monoclinic HfO2 (P21/c), Cr on Hf's site, charge 0, spin 1, about C1 symmetry, nucleus: O with 1 Cr at 1.89 Å and 2 Hf at 2.06 Å, 1.89 Å from the atom with the most spin; DD-PBE0 on HSE06 geometries; isotropic part of the ¹⁷O hyperfine tensor 1.14 MHz; oxygen-17 anisotropic hyperfine constant b, defined by A∥ = a + 2b 3.91 MHz; ¹⁷O C_Q -3.51 MHz; N↑ − N↓ in the atom's Voronoi cell 0.019 electrons
low quartz (SiO2), Se substitutional on O, charge -1, spin 1/2, about C1 symmetry, nucleus: O with 2 Si at 1.61 to 1.62 Å, 4.97 Å from the atom with the most spin; r2SCAN on HSE06 geometries (remark: this charge is never the stable one; in a test radical the isotropic part was over 25% off the all-electron value); isotropic part of the ¹⁷O hyperfine tensor -15.0 MHz; oxygen-17 anisotropic hyperfine constant b, defined by A∥ = a + 2b -1.28 MHz
θ-Al2O3 (C2/m), interstitial H, charge 0, spin 1/2, about Cs symmetry, nucleus: O with 4 Al at 1.82 to 2.00 Å, 2.25 Å from the atom with the most spin, mean of 2 alike; HSE06 hybrid DFT (remark: this charge is never the stable one); isotropic part of the ¹⁷O hyperfine tensor -22.6 MHz; oxygen-17 anisotropic hyperfine constant b, defined by A∥ = a + 2b -4.97 MHz; ¹⁷O C_Q -0.90 MHz; EFG asymmetry parameter η 0.13; N↑ − N↓ in the atom's Voronoi cell 0.028 electrons; s-projected spin magnetization within the atom's PAW sphere 0.003 electrons